Computed values

According to BEEF-vdW on rev-vdW-DF2 geometries, an ordered monolayer of the carboxylic acid C13H26O2 (R-COOH → RCOO* + H*, R = dodecyl, H* on a surface anion) on clean α-Al2O3(0001) surface (3.41 molecules per nm², 2 per cell) (remark: not checked against measurements) has a per-molecule reaction energy ΔE_r (from the uncoated surface and gaseous reactant, ΔE_r < 0 favorable) of -2.99 eV. According to optB88-vdW on rev-vdW-DF2 geometries, an ordered monolayer of the thiol C6H5F9S (R-SH → RS* + ½ H2, R = 1H,1H,2H,2H-perfluorohexyl) on bare Cu(111) (3.04 molecules per nm², 1 per cell) (remark: not checked against measurements; without the metal adatoms that real thiolates bind) has a per-molecule reaction energy ΔE_r (from the uncoated surface and gaseous reactant, ΔE_r < 0 favorable) of -1.83 eV. According to r2SCAN+rVV10 on rev-vdW-DF2 geometries, an ordered monolayer of the amine C6H7N (R-NH2 → RNH2*, R = phenyl) on clean Mo(110) (4.77 molecules per nm², 2 per cell) (remark: not checked against measurements) has a per-molecule reaction energy ΔE_r (from the uncoated surface and gaseous reactant, ΔE_r < 0 favorable) of -1.15 eV and a work function of the unfunctionalized surface of 4.76 eV. At the BEEF-vdW on rev-vdW-DF2 geometries level, an ordered monolayer of the thiol C12H26S (R-SH → RS* + H*, R = dodecyl, H* on a surface anion) on pristine (-111) facet of monoclinic-phase HfO2 (2.29 molecules per nm², 1 per cell) (remark: not checked against measurements) shows a per-molecule reaction energy ΔE_r (from the uncoated surface and gaseous reactant, ΔE_r < 0 favorable) of -1.87 eV.